crystal; symmetry; system; method; density of states N(E) averaged over approximately EF ± 0.4 eV [states/eV per atom]; strain energy [meV atom⁻¹]; applied uniaxial stress (σ > 0 for tension) [GPa]
TaNbN2; #150; +0.75% uniaxial strain along [1-100]; PBEsol; 0.123; 0.795; 3.181